DFT results

Q: What does r²SCAN+rVV10 shifted to the HSE06 gap give for C₁₈H₁₄AuCl₂PS (#2)?
A: The refractive index n at 35° from [100] (λ = 589 nm) is 1.84, the principal refractive index at 589 nm (axis inclined 29° to c) is 2.03 and the refractive index at 589 nm in a direction 25° from the b axis is 2.08.

Task: estimate the r²SCAN+rVV10 shifted to the HSE06 gap result for Na₂PuSe₄Sr (#10).
Answer: principal refractive index at 589 nm (axis inclined 17° to c) 2.19, refractive index n at 37° from [100] (λ = 589 nm) 2.46 and refractive index along the b axis at 589 nm 2.50

Task: estimate the r²SCAN+rVV10 shifted to the HSE06 gap result for C₁₂H₆F₄ (#2).
Answer: refractive index at 589 nm in a direction 21° from the b axis 1.49, principal refractive index at 589 nm (axis inclined 11° to c) 1.77 and refractive index n at 43° from [100] (λ = 589 nm) 2.54

Q: What does r²SCAN+U+rVV10 shifted to the HSE06 gap give for Cl₆MnNa₂Rb (#1)?
A: The refractive index at 589 nm in a direction 55° from the b axis is 1.61, the refractive index n at 26° from [100] (λ = 589 nm) is 1.89 and the principal refractive index at 589 nm (axis inclined 48° to c) is 1.90.